Computed values

Compound  Case  Functional  Remark  E(segregated) − E(most stable site in bulk CuAl2) [eV]
θ-CuAl2 (-5 -3 4)/(-3 2 1) asymmetric 31° grain boundary doped with interstitial oxygen  site 12 of 88, sorted from most to least stable with an ML potential, 0.91 solute atoms nm⁻²  r2SCAN  not checked against measurements  0.28